Nb₆As₅P (C2), Ge_{As} (site 1 of 3), 1 in 15 by DFT (PBEsol) -> substitution energy 0.9 eV
cubic tungstic oxide, neutral V_{O}, 32-atom cell by vdW-DF-C09 (remark: doubtful: the moment doesn't fit the electron count, so bands are partly filled on this k-mesh) -> net spin magnetisation per cell 0.641 μB, highest spin magnetic moment among all atomic sites 0.112 μB